First-principles data

Compound & Space group & Method & Remark & ΔH$_{mix}$ relative to Ta$_2$W$_2$Ir (I4/mmm) and Ta$_2$Nb$_2$Ir (I4/mmm) [meV/atom] \\
\hline
Ta4NbW3Ir2 & Amm2 & r²SCAN+rVV10+SOC & doubtful: it includes the strain energy of another functional's geometry & -19.31 \\